Computed values

1. MoWN2 (space group #44): PET-OMat-S (machine-learned potential) heat of formation -0.31 eV per atom
2. TiZr2O6 (space group #164): DFT-PBE electron band mass 1.86 m_0
3. HfGeSi2O8 (space group #47), at 20 GPa: DFT-r2SCAN atomic volume 8.9 Å³ per atom
4. MoV3Se8 (space group #12): DFT-PBEsol magnetic moment per atom 0.28 μ_B/atom
5. Cs2HgF4 (space group I4/mmm): B3LYP calculated VBM–CBM gap 4.04 eV
6. SiO2 (space group #15), +0.8% uniaxial strain along [001]: non-SCC DFTB (tight binding) strain-induced change in total energy 0.104 meV per atom, σ_uniaxial (tensile > 0) 0.307 GPa
7. AuAg2Br3 (space group #63): DFT-PBEsol calculated density 7.632 g/cm³, average nearest-neighbor distance 2.685 Å, a 4.339 Å, lattice constant b 22.19 Å, c 5.897 Å, mean first-shell distance at the Br site 2.773 Å
8. TaAsCl, sheet: PET-MAD-S 1.6 (machine-learned potential) lowest zone-center optical phonon frequency (negative if imaginary) 135.6 cm-1
9. IrPt (space group #166), -1.5% biaxial strain in the (10-10) plane: DFT-PBEsol lowest zone-center optical phonon frequency (negative if imaginary) 117.0 cm-1
10. Ge2O3H2 (space group #148), +1.5% shear strain between [11-20] and [1-100]: PET-MAD-S 1.6+D3(BJ) (machine-learned potential) strain-induced change in total energy 0.043 meV per atom, σ_shear 0.080 GPa
11. Al2TaNbO8 (space group #8), +1.5% biaxial strain in the (001) plane, other dimensions held: mBJ calculated smallest direct gap 4.438 eV
12. InGaS2 (space group #164), on the lattice of InGaSe2: HSE06@PBE calculated smallest direct gap 1.208 eV